Simulation summary

[r²SCAN] X2-Y2SiO5: highest phonon frequency = 1049 cm-1, highest longitudinal phonon frequency at gamma = 1049 cm-1, mean phonon frequency = 410 cm-1, Debye temperature of the mean phonon frequency = 787 K, widest phonon gap = 241 cm-1, zero point energy = 76.3 meV/atom